Formula  Symmetry  Case  lab value  Method  Remark  Result
KZrAsO5  C2/c  -  -  r²SCAN+rVV10  -  E_f -2.50 eV per atom
YAl2  P6/mmm  +2% biaxial strain in the (0001) plane, other dimensions held  -  HSE06 hybrid DFT  without LO-TO splitting  highest phonon wavenumber at q = 0 (without LO–TO splitting) 333 cm-1
rock-salt InAs  -  -  InAs (F-43m): density = 5.66 g/cm³ (given as specific gravity)  r2SCAN meta-GGA  -  cell length a 5.687 Å; mass density 6.852 g/cc; ⟨dNN⟩ 2.843 Å; average bond length from As to its 6 closest atoms 2.843 Å
Sr2Sc2O5  C2/m  -  -  HSE06 hybrid DFT  -  theoretical direct band gap 5.255 eV
HfSnSSe3  P3m1  -  -  rev-vdW-DF2  -  C13 9.49 GPa; C33 30.49 GPa; C44 9.05 GPa; Poisson's ratio (Voigt–Reuss–Hill average) 0.230
LaNiP  I41md  -  -  r2SCAN meta-GGA  -  volume per atom 19.1 Å³/atom
ZrTaGaC  P-3m1  -  -  OFR2  -  E_f -0.69 eV per atom
AsSeBr  P3m1  with the lattice vectors of AsSeCl  -  r²SCAN0  -  theoretical energy band gap 2.04 eV
BaHgO2  P63/mmc  -  -  r2SCAN meta-GGA  without LO-TO splitting  highest phonon wavenumber at q = 0 (without LO–TO splitting) 705 cm-1
AgScS2  P3m1  -  -  SCAN  -  direction-averaged hole mass mh (harmonic mean) 0.483 mₑ
NbNi3  Pmmn  -1% uniaxial strain along [010]  -  PET-OMAD-S (machine-learned potential)  without LO-TO splitting  highest phonon wavenumber at q = 0 (without LO–TO splitting) 268 cm-1
In2AlGaSe6  P1  under 6 GPa pressure  -  GGA-PBEsol  -  volume per atom 23.1 Å³/atom
BaCaMo2N2  P-4m2  -  -  PET-MAD-S 1.6 (machine-learned potential)  -  Hill shear modulus 51.84 GPa; aggregate Young's modulus Y (VRH) 132.4 GPa; C11 181.6 GPa; C12 75.23 GPa; C13 62.10 GPa; C33 140.0 GPa
SnPb3Se2Te2  R3m  -  -  rVV10  doubtful  direction-averaged hole mass mh (harmonic mean) 0.112 mₑ
Sc3S2  R-3m  uniaxially strained by +2.4% along [0001], zero transverse strain  -  SCAN+rVV10  -  DOS near EF (about ±0.2 eV) 0.853 states/eV per atom
GeSi6C  R3m  uniaxial strain ε = +0.8% along [1-100]  -  GFN1-xTB (tight binding)  -  DOS near EF (about ±0.2 eV) 0.096 states/eV per atom; strain energy 0.319 meV atom⁻¹; uniaxial normal stress (compression negative) 0.628 GPa